According to GAM, hexagonal Ti4CuGaN2 [P-6m2] has a density of electronic states g(E) within roughly 0.4 eV on either side of the Fermi level of 0.575 states/eV per atom.

At the HSE06 hybrid DFT level, a Ni substitutional on Pd (NiPd) in 1T-palladium diselenide (1 in 9) shows a density of electronic states g(E) within roughly 0.4 eV on either side of the Fermi level of 0.291 states/eV per atom.

At the rev-vdW-DF2 level, a neutral Se monovacancy (VSe) (site 2 of 3) in trigonal TaSn4S7Se3 [P3m1] (45-atom cell) shows a density of electronic states g(E) within roughly 0.4 eV on either side of the Fermi level of 0.193 states/eV per atom.

According to HSE06 hybrid DFT, CaMg5AlGa [C2/c] has a density of electronic states g(E) within roughly 0.4 eV on either side of the Fermi level of 0.314 states/eV per atom.

According to GGA-PBEsol, an Ir substitutional on Ta (IrTa) in theta-tantalum nitride (1 in 18) has a density of electronic states g(E) within roughly 0.4 eV on either side of the Fermi level of 0.098 states/eV per atom.

According to DFT-LDA, a Ga substitutional on Fe (GaFe) (next to 9 Ni and 3 Pd) in monoclinic Fe3CoPd2Ni6 [Pm] (1 in 6) has a density of electronic states g(E) within roughly 0.4 eV on either side of the Fermi level of 0.944 states/eV per atom, a near-EF spin polarization of -47.59 %, a total spin magnetic moment of the cell of 24.66 μB and a highest spin magnetic moment among all atomic sites of 2.807 μB.

At the DFT-LDA level, monoclinic LaNi6Cu6 [C2/m] shows a density of electronic states g(E) within roughly 0.4 eV on either side of the Fermi level of 0.832 states/eV per atom.

According to HSE12s, Au6Ag5Ge [C2/m] has a density of electronic states g(E) within roughly 0.4 eV on either side of the Fermi level of 0.235 states/eV per atom.

At the rev-vdW-DF2 level, a W substitutional on Nb (WNb) in monoclinic NbAl5 [C2/c] (1 in 6) (remark: doubtful: the average over energy may be far from the value at the Fermi level itself, and can even change the other way) shows a density of electronic states g(E) within roughly 0.4 eV on either side of the Fermi level of 0.262 states/eV per atom.

At the r2SCAN+SOC level, neutral antisite Ta on the Ti sublattice (TaTi) in triclinic Ti2Ta4Nb [P-1] (35-atom cell) shows a density of electronic states g(E) within roughly 0.4 eV on either side of the Fermi level of 1.325 states/eV per atom.

At the r2SCAN meta-GGA level, monoclinic Ba3Hf2ZrP6 [C2/m] shows a density of electronic states g(E) within roughly 0.4 eV on either side of the Fermi level of 0.154 states/eV per atom, a GH of 48.18 GPa, a Hill Young's modulus EH of 119.4 GPa, an E_mix (ref. BaZrP2 and BaHfP2, both R-3m) of 0.429 meV per atom, a Poisson's ratio from the Hill-averaged bulk and shear moduli of 0.239 and a longitudinal sound velocity vl (polycrystalline) of 4.898 km s⁻¹.

According to r2SCAN meta-GGA, an Au substitutional on Pd (AuPd) (site 2 of 3) in rhombohedral Lu3Pd4 [R-3] (1 in 16) has a density of electronic states g(E) within roughly 0.4 eV on either side of the Fermi level of 0.463 states/eV per atom.

At the GGA-PBEsol level, a neutral Fe vacancy (next to 4 Fe and 4 Mn) in MnFe3Co [I4mm] (25-atom cell) shows a density of electronic states g(E) within roughly 0.4 eV on either side of the Fermi level of 1.078 states/eV per atom, a near-EF spin polarization of 14.79 %, a total spin magnetic moment of the cell of 48.93 μB and a highest spin magnetic moment among all atomic sites of 2.700 μB.

At the r2SCAN+SOC level, a neutral Pt monovacancy (VPt) in monoclinic SrYPt2Ga2 [C2/m] (24-atom cell) shows a density of electronic states g(E) within roughly 0.4 eV on either side of the Fermi level of 0.570 states/eV per atom.

According to HSE06 hybrid DFT, Sn4Si12C4Ge11P [Cm] has a density of electronic states g(E) within roughly 0.4 eV on either side of the Fermi level of 0.081 states/eV per atom.

According to r2SCAN meta-GGA, a Hf substitutional on Y (HfY) in tetragonal YZr4Ru5 [P4/mmm] (1 in 4) has a density of electronic states g(E) within roughly 0.4 eV on either side of the Fermi level of 0.271 states/eV per atom.

At the r2SCAN meta-GGA level, a B substitutional on C (B(C)) (next to 3 Ti and 3 V) in monoclinic Ti5V3C2N2 [Cm] (1 in 4) shows a density of electronic states g(E) within roughly 0.4 eV on either side of the Fermi level of 0.523 states/eV per atom.

At the r2SCAN+rVV10 level, a Ru substitutional on Ir (RuIr) (site 2 of 3) in trigonal Sc3Ir2Ni [P-3m1] (1 in 12) shows a density of electronic states g(E) within roughly 0.4 eV on either side of the Fermi level of 0.449 states/eV per atom.

According to WC, a Ge substitutional on As (GeAs) in monoclinic Sc3AsS2 [C2/m] (1 in 5) has a density of electronic states g(E) within roughly 0.4 eV on either side of the Fermi level of 0.434 states/eV per atom.

At the GGA-PBEsol level, a neutral Ni vacancy (site 3 of 4) in TiNi9Zn2 [P4/mmm] (48-atom cell) shows a density of electronic states g(E) within roughly 0.4 eV on either side of the Fermi level of 1.114 states/eV per atom, a near-EF spin polarization of -27.36 %, a total spin magnetic moment of the cell of 8.65 μB and a highest spin magnetic moment among all atomic sites of 0.431 μB.

At the GGA-PBEsol level, V7Rh [Im-3m] shows a density of electronic states g(E) within roughly 0.4 eV on either side of the Fermi level of 1.219 states/eV per atom.

At the SOGGA level, monoclinic Zr7C3N4 [C2/m] shows a density of electronic states g(E) within roughly 0.4 eV on either side of the Fermi level of 0.264 states/eV per atom.

At the HSE06+D3(BJ) level, Eu3Bi2S4F4 [I4/mmm] shows a density of electronic states g(E) within roughly 0.4 eV on either side of the Fermi level of 1.013 states/eV per atom, a near-EF spin polarization of 88.38 % and a highest spin magnetic moment among all atomic sites of 6.869 μB.

According to DFT-LDA, Pt on a lattice site (Pt(V)) in body-centered cubic vanadium (6.25% Pt) has a density of electronic states g(E) within roughly 0.4 eV on either side of the Fermi level of 1.262 states/eV per atom.